Mn on the Sc sublattice at the Σ5 (310)[001] symmetric tilt GB of Cu3Au-type Al3Sc, areal solute density 1/1.06 nm⁻² by RPBE (remark: not checked against measurements) → segregation energy at the most stable site, relative to a substitutional site in bulk Al3Sc (negative = favorable segregation) -0.35 eV